crystal; space group; case; functional; remark; result
In2La6N; -; (111) film, ≈12-Å-thick layer with the outermost In substituted by Tl, indices in the ordered crystal's lattice basis; DFT-HSE06; -; WF 3.0 eV
Ga2In4Se3Te3; P3m1; neutral missing Se atom (VSe) (site 1 of 3), 36 atoms per supercell; RS-DDH; -; "computed largest eigenvalue gap in the neighborhood of the Fermi level 0.623 eV; computed energy separation between the highest filled and lowest empty states 0.623 eV"
C3HfNbW; P3m1; N incorporated on the C sublattice (NC) (next to 3 Hf and 3 W), 3.7% N doping; DFT-PBEsol; -; mean density of states in a window of roughly ±0.4 eV centred on EF 0.344 states/eV per atom
TeV3; Pm-3n; I incorporated on the Te sublattice (I_Te), 1 in every 8 substituted; DFT-r2SCAN; -; "lattice parameter along the a axis 4.882 Å; ⟨d⟩ from the doped site to its 12 NNs 2.732 Å; ΔV_atom/V_atom -0.036 %"
WMoC2; Imm2; (100) surface, 4.3 Å film; DFT-r2SCAN; -; "mean nearest-neighbour (NN) spacing 2.073 Å; slab thickness between the outermost nuclei 2.711 Å; closest atom–atom distance 2.031 Å"
Ga3GeSr2Zn4; C222; Al incorporated on the Ga sublattice (AlGa) (4-fold site), 1 in every 9 substituted; PET-OMat-S (machine-learned potential); -; substitution energy 0.2 eV
Al6As5Sb; Pmm2; neutral Sb self-interstitial (Sb_i), 48-site supercell, all Δμ = 0 relative to the elemental phases; DFT (LDA); doubtful: it includes the strain energy of another functional's geometry; ΔEf 3.4 eV
BaCaLa; P4/nmm; (100) surface, 9.8 Å film; BEEF-vdW; -; mean density of states in a window of roughly ±0.2 eV centred on EF 1.806 states/eV per atom